DFT results

Task: estimate the r²SCAN+rVV10 shifted to the HSE06 gap result for C12H12Cl4CuN2 (space group P-1).
Answer: calculated onset energy in excess of the band gap E_g 0.03 eV, direct optical absorption onset E_onset at 10 μm⁻¹ 3.37 eV, direct absorption coefficient at 589 nm 0.00 per μm and theoretical maximum power conversion efficiency of a 0.5 μm thick solar cell from direct absorption 6.5 %

Q: What does r²SCAN shifted to the HSE06 gap give for double perovskite LiPr2RuO6 (remark: 4f levels left out)?
A: The calculated onset energy in excess of the band gap E_g is 0.27 eV, the direct optical absorption onset E_onset at 10 μm⁻¹ is 2.99 eV, the direct absorption coefficient at 589 nm is 0.00 per μm and the theoretical maximum power conversion efficiency of a 0.5 μm thick solar cell from direct absorption is 6.7 %.

Task: estimate the r²SCAN shifted to the HSE06 gap result for Cu2HfTeSe2 (space group #12).
Answer: calculated onset energy in excess of the band gap E_g 0.27 eV, direct optical absorption onset E_onset at 10 μm⁻¹ 1.94 eV, direct absorption coefficient at 589 nm 13 per μm and theoretical maximum power conversion efficiency of a 0.5 μm thick solar cell from direct absorption 22.2 %

Q: What does r²SCAN+rVV10 shifted to the HSE06 gap give for C12H10N2 (space group #7)?
A: The calculated onset energy in excess of the band gap E_g is 0.12 eV, the direct optical absorption onset E_onset at 10 μm⁻¹ is 3.31 eV, the direct absorption coefficient at 589 nm is 0.00 per μm and the theoretical maximum power conversion efficiency of a 0.5 μm thick solar cell from direct absorption is 2.3 %.